Calculated properties

monoclinic Cu4O2SeS [P21, #4], 2/2 superlattice; PBEsol; volume per atom 14.2 Å^3/atom
triclinic ZrTiSi2N4O2 [P1, #1], 1/1 superlattice; r2SCAN; hole eff. mass (directional harmonic avg.) 2.078 m0
InScSTe2, two-dimensional crystal, bilayer, one layer rotated by 180°, S over deeper-lying Te; r2SCAN (remark: doubtful); EA 4.72 eV
GeBiSbTe4, two-dimensional crystal; HSE06 (remark: doubtful); IP 5.40 eV
CoO2, two-dimensional crystal; HSE03; maximum atom-resolved spin moment 1.144 Bohr magnetons
orthorhombic Co2Pd2BiSbAs2 [Pmm2, #25], 2/2 superlattice; PBEsol; volume per atom 17.2 Å^3/atom
hexagonal TaMoSe4 [P-6m2, #187]; SCAN; mean density of states in a window of roughly ±0.4 eV centred on EF 0.339 states/eV per atom
orthorhombic TaTiRu2Rh2Co2 [Pmmm, #47], 1/1 superlattice; SevenNet-0 (machine-learned potential); arithmetic mean of the Voigt and Reuss shear moduli 54.77 GPa; VRH Young's modulus 152.5 GPa; polycrystalline Poisson's ratio ν (Hill average) 0.392; longitudinal wave speed cL in a polycrystal 5.205 km/s; transverse elastic wave velocity in the polycrystal 2.192 km/s; θD from elastic constants 308.1 K
monoclinic In2GaAlSb4 [Pm, #6]; PBE+D3(BJ) (remark: doubtful: it includes the strain energy of another functional's geometry); formation energy per atom -0.04 eV per atom
SnBiSbTe4, two-dimensional crystal; rev-vdW-DF2; IP 5.21 eV
Pb2Sn2Se2TeS [P4/mmm], 3 + 3 superlattice; PW91 (remark: doubtful: it includes the strain energy of another functional's geometry); formation energy per atom -0.46 eV per atom
orthorhombic ordered Al0.5Ga0.5N [Pmm2, #25], 3/3 superlattice; MACE-MPA-0 (machine-learned potential); volume per atom 11.2 Å^3/atom
tetragonal Hf2AlAsTe2 [P-4m2, #115]; PET-OMat-S (machine-learned potential); elastic stiffness constant C44 42.95 GPa; maximum zone-centre phonon frequency ω_max of the modelled cell 292.6 cm-1; polycrystalline Poisson's ratio ν (Hill average) 0.181; longitudinal wave speed cL in a polycrystal 3.385 km/s; transverse elastic wave velocity in the polycrystal 2.112 km/s; θD from elastic constants 244.8 K
WSe2, two-dimensional crystal, bilayer, 180° twist, Se above a hollow site; r2SCAN+rVV10; EA 3.69 eV
zinc-blende SiGe [F-43m], 1 + 1 superlattice; LDA; bulk modulus B0 83 GPa
AlGaNP [Pm], 1 + 1 superlattice; r2SCAN; mean density of states in a window of roughly ±0.4 eV centred on EF 0.053 states/eV per atom